{"compound": "a free-standing (101) film of 5 cation layers cut from tetragonal (P42/nmc) Hf0.5Zr0.5O2", "system": "indexed on a 3.6 × 3.6 × 5.2 Å cell, Hf and Zr in alternate planes, with 5 H2O taken up on each face per 45 Å² cell", "method": "r2SCAN+rVV10", "remark": "not checked against measurements; some molecules are loosely bound and turn easily; sensitive to the arrangement of H", "⟨M–O⟩ bond length of 3-coordinated O at the lower-vacuum-level termination [Å]": 2.08, "avg. O Bader charge (bound to 3 cations, lower-E_vac face) [e]": -1.29, "⟨M–O⟩ bond length of 4-coordinated O at the lower-vacuum-level termination [Å]": 2.24, "avg. O Bader charge (bound to 4 cations, lower-E_vac face) [e]": -1.33, "average bond distance d_avg on the lower-vacuum-level face for OH coordinated by 1 cation [Å]": 2.13, "average Bader charge of OH bonded to 1 cation on the surface with the lower vacuum level [e]": -0.70}
{"compound": "H2O/2OH defect from one additional water molecule in amorphous In-Ga-Zn-O (cation composition 2:3:1)", "system": "mean over sites beside voids, Fermi level at the conduction band minimum, against water vapour", "method": "DFT-HSE06", "remark": "a learned potential made the glass; not checked against measurements, and a related check on crystals missed; without dispersion", "formation energy (charge 0, as two hydroxyls) [eV]": -0.79, "formation energy (charge 0, as a whole molecule) [eV]": -0.21}
{"compound": "amorphous In-Si-O (In:Si = 14:1)", "method": "DFT-r2SCAN", "remark": "a learned potential made the glass; not checked against measurements", "mean Bader partial charge of indium [e]": 1.94, "mean Bader partial charge of silicon [e]": 3.31, "mean Bader partial charge of oxygen [e]": -1.32}
{"compound": "hydrogenated amorphous silicon nitride (SiN:H) with 20% H (modelled as Si44N62H26)", "system": "reaction Si-N + H2 → Si-H + H-N of one molecule with one Si-N bond, at one 1.75 Å bond picked for a low transition state, with the attacked Si bonded to 4 N, and the leaving N to 3 Si at angles of 116° and 133° to the bond", "method": "rev-vdW-DF2 on r2SCAN+rVV10 geometries", "remark": "not checked against measurements; the glass is a bond-switching model", "energy of the pre-reaction complex relative to the gas-phase molecule and the bare glass [eV]": 0.09}
{"compound": "wurtzite aluminum nitride", "space_group": "P6_3mc", "system": "Va_{Al}, charge 0, spin 3/2, about C3v symmetry, nucleus: N with 4 Al at 1.88 to 1.91 Å, 5.04 Å from the atom with the most spin, mean of 3 alike", "method": "DFT-HSE06", "¹⁴N principal hyperfine coupling constant (smallest in magnitude) [MHz]": 0.22, "nitrogen-14 hyperfine interaction tensor eigenvalue with the middle absolute value [MHz]": 0.23, "principal ¹⁴N hyperfine coupling constant of largest magnitude [MHz]": 1.73, "core-polarization correction to the ¹⁴N Fermi-contact hyperfine coupling [MHz]": -0.45}
{"compound": "an NbOI2-type monolayer of NbOCl2", "system": "at +2% strain along the halogen-bridged axis with the other axis held, in a form with the cell's two metals shifted opposite ways, on the polar form's lattice", "method": "DFT (LDA)", "remark": "not checked against measurements", "relative energy vs. the polar state [meV per 8-atom cell]": 1.78}
{"compound": "BSG oxide with a 4:15 B-to-Si atomic ratio (simulation cell Si30B8O72)", "system": "reaction B-O + HF → B-F + H-O of one molecule with one B-O bond, single site chosen for a low-energy product: bond length 1.38 Å, B under attack with 3 O neighbors, departing O with 2 B neighbors and a bond angle of 130°", "method": "r2SCAN+rVV10", "remark": "not checked against measurements; the glass is a bond-switching model", "energy of the pre-reaction complex relative to the gas-phase molecule and the bare glass [eV]": -0.45}
{"compound": "amorphous Ga-Zn oxide (Ga:Zn = 2:1)", "system": "O atom (bonded to 3 Ga; 2.59 Å from the defect) at an O vacancy (charge 0; the missing O was bonded to 1 Ga and 2 Zn; nearest metals Zn at 1.3 Å, Ga at 1.8 Å, Zn at 2.8 Å, Ga at 3.0 Å and Zn at 3.1 Å)", "method": "DFT-r2SCAN", "remark": "such values missed their lab check; a learned potential made the glass; includes a lasting rearrangement of the glass", "¹⁷O NMR quadrupolar coupling parameter C_Q [MHz]": 4.98, "electric-field-gradient (EFG) asymmetry η": 0.65}
{"compound": "amorphous Si3N4 with 4.3×10¹⁴ cm⁻² NH2 and 4.3×10¹⁴ cm⁻² NH", "system": "reaction N-H* + HfCl4 → N-HfCl3* + HCl at a full inhibitor layer of methanesulfonic acid (bound by MeSO3H + NH2* → CH3SO3* + NH3; 3.4 per nm²), less one molecule per cell,, in-plane cell area 1.16 nm²", "method": "r2SCAN+rVV10", "remark": "an unconfirmed saddle; one patch of a glass that a learned potential made; the slab has a lower form", "QTAIM charge of the reacting H atom at the transition state [e]": 0.41, "QTAIM charge of the reacting Hf atom at the transition state [e]": 2.58, "QTAIM charge of the reacting Cl atom at the transition state [e]": -0.58}
{"compound": "elementary step Ir(CH3NC(CH3)NCH2)* ⟶ Ir* + CH3NC(CH3)NCH2* on Al/Ir-terminated IrAl(110)", "method": "rev-vdW-DF2", "remark": "the barrier may be too low, as DFT didn't follow the whole path", "dTS(Ir-N), breaking bond [Å]": 2.44, "modulus of the imaginary harmonic frequency of the transition structure on a rigid slab [cm-1]": 54, "net Bader charge of the adsorbate at the transition state [e]": -1.89, "ΔZPE‡ (forward) [eV]": -0.04}
{"compound": "dissociative electron attachment to gas-phase WOCl4(OH2) yielding O⁻ and WCl4(OH2)", "method": "B2GP-PLYP-D3(BJ)//ωB97X-D3(BJ)", "remark": "not checked against measurements", "thermodynamic threshold (T = 0 K) [eV]": 4.95}
{"compound": "the third transition state in the aqueous cleavage of the Si-N bond of Si(CH3)(NH2)2-NHSiH3 (a cluster model of SiCN) by water", "system": "3 further explicit waters, in pure water, associative path; at this point: H transfer", "method": "ωB97M-V/SMD//B3LYP-D4", "Wiberg bond index of the Si–N bond to the leaving group": 0.36, "partial charge on the central Si from IAO population analysis [e]": 1.66, "net atomic charge of the leaving N from IAO population analysis [e]": -0.94}